According to HSE06 on r2SCAN geometries, an In atom (bonded to 5 O; 3.95 Å from the defect) at interstitial H (charge -1; as H on metal; nearest metals Ga at 1.6 Å, In at 2.2 Å, Zn at 3.5 Å, Zn at 3.8 Å and In at 4.0 Å) in amorphous InGaZnO4 of low density (4.75 g/cm³) (remark: such values missed their lab check, which had only other elements; a learned potential made the glass; usually not the lowest form at this charge) has a quadrupole coupling C_Q of ¹¹⁵In of 423 MHz.
At the r2SCAN+rVV10 level, the etch step (*N)2(*NH)SiF + H2O(g) + H2O(g) → (*N)2SiF(OH)···*NH2 + H2O(g) (H2O adding across the Si-N back bond (to *NH), with a second H2O as the proton's relay) on β-Si$_3$N$_4$(0001) with a NH$_2$ coverage of 6.0 nm⁻² and a NH coverage of 6.0 nm⁻² (1.50 nm² cell) shows a zero-point correction to the activation barrier (from the adsorbed state) of -0.02 eV, a zero-point correction to the transition-state energy (relative to the separated reactants) of 0.17 eV, a zero-point correction to the co-adsorption energy of both molecules before reaction of 0.19 eV and a zero-point correction to the reaction energy (from the separated reactants to the separated products) of 0.16 eV.
At the HSE06 level, V_N defect in the interface region of Al$_2$O$_3$ on GaN(0001) (6.1 Å into the GaN from interface 2, the N face, (000-1), of GaN against Al2O3, at a site bonded to 4 Ga) (remark: one site in one model; not converged with the cell's size; this method missed its lab check; includes rebonding) shows a mass-weighted displacement ΔQ between the charge states (+3/+1) of 8.9 amu^½ Å.
According to r2SCAN + T-matrix and Boltzmann transport, a Bi substitutional on P (Bi$_\text{P}$) in zinc-blende indium phosphide [F$\bar{4}$3m] (neutral, 1e20 defects/cm³) (remark: this method missed its lab check) has a reduction of the lattice thermal conductivity at 300 K of 66 % and an added thermal resistivity at 300 K of 30 m K/kW.
According to r2SCAN+rVV10, a 6-atom Ta cluster on α-cristobalite SiO2(101) with 4.9 single silanols per nm² (lowest form found, unreacted with the surface) (remark: this method missed its lab check; may include a change of the surface itself; rests on an intact structure that is metastable against reacting with the surface) has a binding energy per atom against isolated adatoms (positive if bound) of 4.01 eV, an energy per atom relative to the bulk metal of 3.08 eV, a binding energy per atom against free atoms (positive if bound) of 5.23 eV, an energy to split into adsorbed clusters of 4 and 2 atoms of 6.56 eV and an energy to split into adsorbed clusters of 3 and 3 atoms of 6.90 eV.
At the ωB97M-V//ωB97X-D3(BJ) level, the gas-phase dissociative ionization e⁻ + BH3(SMe2) → BH3⁺ + Me2S + 2 e⁻ (remark: not checked against measurements) shows a thermochemical threshold energy at 0 K of 12.92 eV.
According to rev-vdW-DF2, monoclinic molybdenum tetrabromide [C2/m] (remark: not checked against measurements; open d shells are described poorly without a U) has an energy of formation (from solid Mo and Br₂ gas) of -0.78 eV per atom.
According to r2SCAN, orthorhombic CaNiGa$_2$ [Cmcm] (r2SCAN structure, axes a < c < b) has a mean Fermi velocity of 6.55 ×10⁵ m/s.
According to LC-ωPBE-D3(BJ)/SMD//B3LYP-D4, the aqueous cleavage of the Ga-O bond of [Ga(OH)3-OSi(OH)3]⁻ (a cluster model of a silicate of Ga) by F⁻ (3 further explicit waters, etchant at 1 mol/L, a path on which the metal first binds the new group) (remark: this method missed its lab check; continuum solvation is poor at so high a charge; the metal has fewer neighbors than in many solids, so may react far more easily than its film; the metal may hold too few waters; ωB97M-V's barriers on metals are below measured ones; forms with a further bridge, which can be much lower, were left out) has a Gibbs energy barrier at 25 °C (largest rise from the reactants or any minimum reached first) of 67.6 kJ/mol and a log10 of the Eyring rate per bond in s⁻¹ (25 °C, 1 mol/L of etchant) of 1.0.
At the binary-encounter-Bethe (BEB) theory on Hartree-Fock orbitals with an ωB97M-V threshold level, gaseous AlH(CF3) (name: hydrido(trifluoromethyl)aluminium) (remark: not checked against measurements) shows an electron-impact ionization rate coefficient (Maxwellian electrons, kT = 2 eV) of 2.7e-16 m³/s, an electron-impact ionization rate coefficient (Maxwellian electrons, kT = 3 eV) of 1.7e-15 m³/s, an electron-impact ionization rate coefficient (Maxwellian electrons, kT = 5 eV) of 9.1e-15 m³/s and an electron-impact ionization rate coefficient (Maxwellian electrons, kT = 10 eV) of 4.5e-14 m³/s.
According to RPBE//r2SCAN+rVV10, the removal of one surface atom as WO3(g) on initially clean W(110) after adsorption of 3.5 O atoms per nm² (0.85 nm² cell) (remark: not checked against measurements; an upper bound) has a removal energy (at the easiest site found, with any ligands taken from the surface) of 9.11 eV.
According to CCSD(T)//ωB97X-D3(BJ), dissociative electron attachment to gas-phase RhCl2(NH2) producing RhCl2⁻ and NH2 (remark: not checked against measurements; some of this molecule's thresholds have a large triples correction; a ground state's spin is unsure) has a thermochemical threshold energy at 0 K of -1.06 eV.
According to HSE06, an O vacancy (V$_\text{O}$) in α-alumina [R$\bar{3}$c] (charge -1, spin 1/2, about C1 symmetry, nucleus: O with 3 Al at 1.78 to 1.87 Å, 4.47 Å from the atom with the most spin) (remark: this charge is never the stable one) has an isotropic ¹⁷O hyperfine coupling a of -95.3 MHz, an axial ¹⁷O hyperfine coupling b (A∥ = a + 2b) of -7.46 MHz, a quadrupole coupling eQVzz/h of ¹⁷O of 2.50 MHz, a field-gradient asymmetry η of 0.41, a net spin on the atom (in its Voronoi cell) of 0.057 electrons and a net s spin on the atom (in its PAW sphere) of 0.010 electrons.
According to r2SCAN + harmonic transition-state theory, an N vacancy in the near-interface region of Si$_3$N$_4$ on polar-face Al$_{0.25}$Ga$_{0.75}$N (1.5 Å into the amorphous Si3N4 from interface 1, the metal face, (0001), of Al0.25Ga0.75N against Si3N4, total charge +2, reaction: H in the N vacancy → the vacancy + H on a nearby anion) (remark: one path at one site in one model; only H's modes are counted; no tunnelling; not checked against measurements) has a kinetic isotope effect on the forward rate, hydrogen over deuterium (at 125 °C) of 2.4, a kinetic isotope effect on the forward rate, hydrogen over deuterium (at 400 °C) of 1.8, a kinetic isotope effect on the reverse rate, hydrogen over deuterium (at 125 °C) of 5.1 and a kinetic isotope effect on the reverse rate, hydrogen over deuterium (at 400 °C) of 2.7.
According to ωB97M-V//ωB97X-D3(BJ), the gas-phase dissociation RhO(OH)2⁺ → RhO(OH)⁺ + OH (remark: not checked against measurements; a ground state's spin is unsure) has a dissociation energy at 0 K of 2.11 eV.
At the r2SCAN+rVV10 level, the reaction GaCl3(g) → GaCl2* + Cl* (dissociative adsorption) at the two atoms of one dimer (bare Si and bare Si) on otherwise H-covered Si(001)-2×1 (2.36 nm² cell) shows a zero-point correction to the reaction energy (from the separated reactants to the product) of 0.04 eV.